Calculated properties

Compound; Symmetry; Case; Theory; Remark; Result
L21 InCu₂Zr(110); -; 4.5 Å thick film; DFT-PBEsol; -; surface energy 1.55 J/m²
CrAlF6; R-3; (11-20) surface, 9.9 Å film; r²SCAN+rVV10; -; ionization potential 8.45 eV
PtSrAs; -; thin (112̄0)-oriented layer, ca. 11 Å thick, in the ordered crystal's own setting, outermost Sr sites occupied by Ca; DFT-PBEsol; -; "nearest-neighbor distance averaged over all atoms 2.630 Å; thickness excluding van der Waals radii 8.822 Å; nearest-neighbor distance between a substituted site and the rest of the film 3.073 Å"
PdPbCs₂Cl₆; Fm3̄m, cubic; -; DFT-HSE06; -; near-Fermi-level density of states (DOS, window half-width ≈ 0.4 eV) 0.332 states/eV per atom
ZrHf₃N₂; P3̄m1, trigonal; O_N center (next to 6 Hf), 1 of 12 replaced; optPBE-vdW; -; near-Fermi-level density of states (DOS, window half-width ≈ 0.4 eV) 0.659 states/eV per atom
AgNiMg₂; P4/mmm, tetragonal; -; DFT-r2SCAN; doubtful: the k-mesh, or the interpolation on it, may be too coarse; "a-axis length 3.046 Å; c 6.858 Å"
Pd₃Zr₂Te₁₀; P1̄, triclinic; neutral v_Te center (site 3 of 5), supercell of 30 atoms; r²SCAN-L; -; near-Fermi-level density of states (DOS, window half-width ≈ 0.4 eV) 0.428 states/eV per atom
LaHg2; -; (11-20) film, about 8 Å thick; WC; -; work function 3.85 eV
Zr₃O₄; Fmmm, orthorhombic; -; DFT-PBEsol; -; "power reflection coefficient at 589 nm 70.71 %; index of refraction at 589 nm 1.624; optical constant k at λ = 589 nm 3.910; index of refraction at 193 nm 2.105; optical constant k at λ = 193 nm 0.645"
IrCs₂Cl₄Br₂(100); I4/mmm, tetragonal; 7.4 Å thick film; DFT (LDA); doubtful: it includes the strain energy of another functional's geometry; surface energy 0.21 J/m²
AuCuO₂; P6₃/mmc, hexagonal; N_O center, 1 of 16 replaced; r²SCAN+rVV10; doubtful: it includes the strain energy of another functional's geometry; energy of substitution 3.14 eV
FeIr2Ni8; C2/m; (100) surface, 12.3 Å film; DFT-PBEsol; -; surface energy 3.24 J/m²
Al₂Zn₄Sc₃; C2/m, monoclinic; -; r²SCAN+D3(BJ)-ATM; -; formation energy per atom -0.47 eV per atom
TaCs₂ClBr₅; I4mm, tetragonal; vanadium-for-Ta substitution, 1 of 4 replaced; HLE17; -; "near-Fermi-level density of states (DOS, window half-width ≈ 0.4 eV) 0.257 states/eV per atom; spin polarisation in the vicinity of the Fermi level 95.84 %; net spin magnetisation per cell 4 μB; largest local spin magnetic moment μ_spin 2.338 μB"
eulytine-type Bi₄Ge₃O₁₂; -; Mg_Ge center, 1 of 6 replaced; r²SCAN+D3(BJ)-ATM; -; energy of substitution 2.36 eV
AlB₂PAs₂; Imm2, orthorhombic; neutral B_As center, 30-atom simulation cell, with respect to the elemental phases; DFT-HSE06; doubtful: it includes the strain energy of another functional's geometry; defect formation energy 3.46 eV
Ga₃CuBa₂Ge₄; C222, orthorhombic; Zn_Ga center (4-fold site), 1 of 9 replaced; DFT-r2SCAN; -; energy of substitution -0.16 eV
melilite-type CuSr₂Si₂O₇; -; -; AM05+U; -; magnetization M 0.08 Bohr magnetons per atom
TaNb4Ru5; P4/m; (101) surface, 11.2 Å film; DFT-HSE06; doubtful: it includes the strain energy of another functional's geometry; surface energy 2.72 J/m²
NiRuSc₂; Fm3̄m, cubic; -; DFT-r2SCAN; -; "near-Fermi-level density of states (DOS, window half-width ≈ 0.2 eV) 0.405 states/eV per atom; ⟨vF⟩ 4.548 10⁵ m/s"
ZnSi₃O₇; Cc, monoclinic; neutral Znᵢ center, supercell of 44 atoms; DFT-HSE06; -; "theoretical maximum gap around the Fermi energy 4.112 eV; theoretical gap between the highest occupied and lowest unoccupied levels 4.112 eV"
GdTaO4; P2/c; (010) surface, 5.5 Å film; SevenNet-0 (machine-learned potential); -; surface energy 0.57 J/m²
Mg3Hf2; R-3m; Ti substituting for Hf, 1 in 14; DFT-r2SCAN; -; near-Fermi-level density of states (DOS, window half-width ≈ 0.4 eV) 0.597 states/eV per atom
GaLiO₂(110); I4̄2d, tetragonal; 6.3 Å thick film; DFT-HSE06; -; "nearest-neighbor distance averaged over all atoms 1.806 Å; geometric slab thickness excluding atomic radii 4.891 Å; minimum interatomic distance 1.724 Å"
RhFe₅; -; thin (100)-oriented layer, roughly 13 Å in thickness, outermost Fe sites occupied by Os; DFT-PBEsol; -; "near-Fermi-level density of states (DOS, window half-width ≈ 0.2 eV) 1.052 states/eV per atom; spin polarisation in the vicinity of the Fermi level 4.61 %; largest local spin magnetic moment μ_spin 2.606 μB"
Al₂ScB₆; P6/mmm, hexagonal; neutral v_B center, supercell of 54 atoms; HLE17; -; near-Fermi-level density of states (DOS, window half-width ≈ 0.4 eV) 0.192 states/eV per atom
TiZrSr₂O₆; C2/m, monoclinic; Ag_Sr center, 1 of 6 replaced; DFT-r2SCAN; -; energy of substitution 7.68 eV
HgRbBr₃; C2/m, monoclinic; -; DFT-PBEsol; -; V/N 36.1 Å³/atom
B₄N₃P; Amm2, orthorhombic; neutral v_B center (next to 2 N), 64-atom simulation cell, with respect to the elemental phases; r²SCAN+rVV10; -; defect formation energy -0.50 eV
Pt8Ag; I4/mmm; neutral B interstitial, 27-atom cell; DFT-PBEsol; -; near-Fermi-level density of states (DOS, window half-width ≈ 0.4 eV) 1.020 states/eV per atom
FeMo₂Ta₃; P4/mmm, tetragonal; -; EAM (force field); -; "Hill shear modulus 74.99 GPa; E_Hill 199.8 GPa; C11 265.5 GPa; C12 163.7 GPa; C13 158.5 GPa; C33 289.8 GPa"
Al₂Pd; Fm3̄m, cubic; Pb_Al center, 1 of 32 replaced; DFT-r2SCAN; doubtful; energy of substitution 1.22 eV